Computed values

Q: What does r²SCAN+rVV10 give for a loss peak (mostly the O-H stretch of hydrogen-bonded OH bonded to Si; the higher in wavenumber of 2 such) in the infrared difference spectrum (after less before, reacting groups only, field normal to the surface, 20 cm-1 line width) of the step Hf-O-H* + ZrCl4 → Hf-O-ZrCl3* + HCl (earlier: HfCl4 binds at O-H and loses Cl as HCl, then H2O replaces the grafted group's Cl with OH, releasing HCl (three times)) on Q³ α-cristobalite SiO₂(101) surface (4.9 SiOH nm⁻²) (1.6 nm² cell) (remark: such values missed their lab check in r2SCAN+rVV10; the product may have lower forms)?
A: The band position (harmonic approximation) is 3359 cm⁻¹.

Task: estimate the DFT (PBEsol) result for the band of the As-H stretch of AsH2 bonded to Si (the higher in wavenumber of 2 such; one mode per cell) at the reacting site after the step AsH3(g) → AsH2* + H* (at the two atoms of one dimer (bare Si and bare Ge)) on clean 2×1-reconstructed Si(001) surface (2.4 nm² cell) (remark: the product may have lower forms).
Answer: band position (harmonic approximation) 2065 cm⁻¹